DFT results

Calculations on gaseous Ga(OAc)2 (name: bis(acetato)gallium) with B2GP-PLYP-D3(BJ)//ωB97X-D3(BJ) (remark: not checked against measurements) yield a vertical ionisation energy (VIE) of 8.01 eV, an AIE of 6.41 eV, an EA (vertical) of 1.20 eV, an electron affinity (adiabatic, anion rearranged) of 2.31 eV and a vertical detachment energy of the isomerized anion of 3.80 eV.
With PBEsol on rescaled r²SCAN geometries, we obtain for a freestanding 2.32-nm-thick (110)-oriented thin film of RhAl (rhodium aluminide) (space group Pm-3m) (11 atomic layers) (remark: not checked against measurements) a per-atom excess energy E_exc vs. bulk (0 K) of 0.143 eV atom⁻¹ and an effective surface energy γ_eff at 0 K (excess energy per nominal area) of 2.02 J/m2.
Calculations on an O atom (bonded to 1 In, 2 Ga and 1 Zn; 3.80 Å from the defect) at interstitial H (charge -1; as a hydroxyl; nearest metals Zn at 2.3 Å, Ga at 2.5 Å, In at 2.5 Å, Zn at 2.7 Å and Ga at 2.8 Å) in amorphous In-Ga-Zn-O (In:Ga:Zn = 4:1:1) with LAK on r²SCAN geometries (remark: such values missed their lab check; a learned potential made the glass; it may ionize in a larger cell; metals trap two of the electrons, and in HSE06 such forms are almost never as stable as charge +1) yield a ¹⁷O quadrupolar coupling constant C_Q of -2.24 MHz.
Calculations on Pt_Si–H_i in diamond cubic silicon (net spin 1 μB at charge 0 and 0 μB at charge -1) with DD-r²SCAN (remark: the spin is unsure) yield a ΔQ (0/-1) of 2.03 amu^½ Å and a ΔR_max between charge states 0 and -1 of 0.13 Å.